Al3Cr (space group I4/mmm, tetragonal), -2% uniaxial strain along [001] by HSE06 (remark: not the ground state) → near-Fermi-level density of states (DOS, window half-width ≈ 0.2 eV) 0.238 states/eV per atom, near-EF spin polarization -31.73 %, largest local spin magnetic moment μ_spin 3.124 μB
Ga2PdSc2 (space group Amm2, orthorhombic) by vdW-DF3-opt1 → near-Fermi-level density of states (DOS, window half-width ≈ 0.2 eV) 0.686 states/eV per atom
Bi6AgCo (space group R-3, rhombohedral), on the lattice of CoAgSn6 by r2SCAN → near-Fermi-level density of states (DOS, window half-width ≈ 0.2 eV) 0.619 states/eV per atom
IrErSi3 (space group I4mm, tetragonal) by PBEsol → near-Fermi-level density of states (DOS, window half-width ≈ 0.2 eV) 1.609 states/eV per atom, near-EF spin polarization -84.66 %, largest local spin magnetic moment μ_spin 2.471 μB
ZrVS4 (space group I-4, tetragonal) by BEEF-vdW → near-Fermi-level density of states (DOS, window half-width ≈ 0.2 eV) 0.535 states/eV per atom, near-EF spin polarization 99.96 %, largest local spin magnetic moment μ_spin 0.922 μB
Ag2CuIn (space group P3m1), at 16 GPa by PBEsol (remark: doubtful) → near-Fermi-level density of states (DOS, window half-width ≈ 0.2 eV) 0.244 states/eV per atom, average Fermi velocity 10.82 10⁵ m/s
ScGe2GaTe5 (space group P3m1, trigonal) by MS2 → near-Fermi-level density of states (DOS, window half-width ≈ 0.2 eV) 0.325 states/eV per atom
MgIn2Ga (space group I-4m2) by r2SCAN → near-Fermi-level density of states (DOS, window half-width ≈ 0.2 eV) 0.355 states/eV per atom, average Fermi velocity 13.12 10⁵ m/s
Ga4CoPtSc2 (space group Amm2, orthorhombic) by r2SCAN → near-Fermi-level density of states (DOS, window half-width ≈ 0.2 eV) 0.571 states/eV per atom
In4Pd2GaAl (space group P-6m2) by LDA+SOC → near-Fermi-level density of states (DOS, window half-width ≈ 0.2 eV) 0.402 states/eV per atom
Y2NiZn (space group P21/m), -0.8% uniaxial strain along [001] by PBEsol → near-Fermi-level density of states (DOS, window half-width ≈ 0.2 eV) 0.827 states/eV per atom, energy difference ΔE with respect to the unstrained lattice 0.145 meV/atom, applied uniaxial stress (σ > 0 for tension) -0.233 GPa
Al2TiTa2W3 (space group Pm, monoclinic) by optPBE-vdW → near-Fermi-level density of states (DOS, window half-width ≈ 0.2 eV) 1.084 states/eV per atom